First-principles data

Calculations on intergranular diffusion of S along the Σ9 (221)[1-10] symmetric tilt boundary in fcc Ag with GGA-PBEsol (remark: the same calculation in r2SCAN missed its lab check; may depend on the cell's width) yield a migration barrier of the S interstitial or interstitialcy (along [11-4]) of 1.12 eV.

Calculations on S diffusion along the coincidence interface of Cu(111) with β-Si3N4(0001) (near-coincidence 9:1 cell, rotated through 0°, Si3N4 layer under -0.3% and -0.3% in-plane strain) with RPBE (remark: the same calculation in r2SCAN missed its lab check; an idealized interface; may depend on the cell's width) yield a migration barrier of the S interstitial or interstitialcy (along [-101]) of 1.09 eV and a migration barrier of the S interstitial or interstitialcy (along [1-21]) of 1.09 eV.